Simulation summary

crystal  symmetry  system  method  remark  result
chlorine-terminated germanium (100)-(2×1) with one chlorine atom at each end of every dimer  -  band of the Ge-Cl stretch of Cl bonded to Ge (8 modes per cell), in-plane cell area of 1.3 nm²  rev-vdW-DF2  -  mean length of the stretching bonds 2.171 Å
amorphous Ga-Zn oxide (Ga:Zn = 1:1)  -  Zn atom (bonded to 4 O; 3.80 Å from the defect) at an O vacancy (charge +2; the missing O was bonded to 3 Ga; nearest metals Ga at 1.8 Å, Ga at 1.8 Å, Ga at 2.3 Å, Zn at 3.3 Å and Zn at 3.4 Å)  r2SCAN meta-GGA  not checked against measurements; a learned potential made the glass; includes a lasting rearrangement of the glass; without the cell's charged background, about 0.2 eV higher per unit of positive charge; with the core hole its sign may differ  initial-state Zn 1s binding-energy shift (relative to its element's mean in the defect-free film) -0.01 eV; initial-state Zn 1s binding-energy shift (relative to the same atom without the defect) -0.17 eV
ordered Hf0.5Zr0.5O2  Pc  lanthanum–tungsten complex (La_Hf–W_Hf), polar orthorhombic phase, Hf and Zr in alternate (001) planes, charge -1, spin 1, about C1 symmetry, nucleus: La with 8 O at 2.23 to 2.92 Å, part of the defect, 3.68 Å from the atom with the most spin  PBEsol on HSE06 geometries  hardly checked against measurements for such a metal; the isotropic part lacks core polarization  isotropic ¹³⁹La hyperfine coupling a 0.99 MHz; axial ¹³⁹La hyperfine coupling b (A∥ = a + 2b) 0.76 MHz
rhodium aluminide  Pm-3m  under uniaxial tension along [110], all other stress components relaxed  r2SCAN meta-GGA  -  distance between the Rh-Al neighbours that the load stretches most (at 0% tensile strain) 2.578 Å; distance between the Rh-Al neighbours that the load stretches most (at 1% tensile strain) 2.593 Å; distance between the Rh-Al neighbours that the load stretches most (at 2.5% tensile strain) 2.616 Å; distance between the Rh-Al neighbours that the load stretches most (at 5% tensile strain) 2.656 Å; distance between the Rh-Al neighbours that the load stretches most (at 7.5% tensile strain) 2.696 Å
H-covered 3C-SiC(001)-2×1  -  reaction SiH3(g) + H* → SiH4(g) (abstraction by a radical) at a surface Si atom, 1.52 nm² cell  HSE06-D3(BJ)//r2SCAN+rVV10  r2SCAN+rVV10 missed its lab check on barriers; a barrierless path may exist  activation barrier (from the adsorbed state) 0.24 eV; transition-state energy (relative to the separated reactants) -0.16 eV; reverse barrier (from the adsorbed products) 0.25 eV; overall barrier (largest rise from any state to a later one, desorption included) 0.24 eV
gas-phase dissociative electron attachment e⁻ + MoCl(PMe3) → Mo(PMe3)⁻ (as loosely held pieces) + Cl  -  -  ωB97M-V//ωB97X-D3(BJ)  not checked against measurements  thermochemical threshold energy at 0 K 4.61 eV
La_Hf–V_O pair at the 180° domain wall lying in the (110) plane of the polar o-phase (Pca2₁) of Hf0.5Zr0.5O2  -  tetragonal pattern reversed, polar layers in register, cations ordered in planes alternating along c, charge +1, defect at (0, 0, 0) and (0.25, -0.25, -0.25) of the non-polar parent cell, 3-fold O site, one defect per 74 Å² of wall, wall moving with O crossing the cation plane  HSE06 on r2SCAN+rVV10 geometries  not checked against measurements; depends on the cell's width  barrier for the same area of wall without the defect 0.283 eV
a-InGaO (In:Ga = 3:1)  -  In atom (bonded to 5 O and 1 H; to 6 O without the defect; 2.36 Å from the defect) (the higher in coupling of 2 such) at an O vacancy holding two H (charge +2; as one H on metal and a hydroxyl; the missing O was bonded to 2 In and 2 Ga; nearest metals Ga at 1.8 Å, In at 2.4 Å, Ga at 2.4 Å, In at 2.4 Å and Ga at 3.4 Å)  r2SCAN meta-GGA  such values missed their lab check, which had only other elements; a learned potential made the glass  quadrupole coupling C_Q of ¹¹⁵In -240 MHz; field-gradient asymmetry η 0.80